Calculated properties

Compound, Space group, Theory, Remark, Result
Ba2OS, "Pmn21, no. 31", r2SCAN and r2SCAN+rVV10, signs depend on the cell's orientation, r33^el 2.80 pm/V; r51^el -0.90 pm/V; r42^el -0.68 pm/V; r13^el -0.90 pm/V; r23^el -0.68 pm/V
CuTh2(PO4)3, "C2/c, no. 15", DFT-r2SCAN, -, average Cu vibrational frequency ω_av 156 cm⁻¹; average Th vibrational frequency ω_av 124 cm⁻¹; average P vibrational frequency ω_av 649 cm⁻¹; average O vibrational frequency ω_av 492 cm⁻¹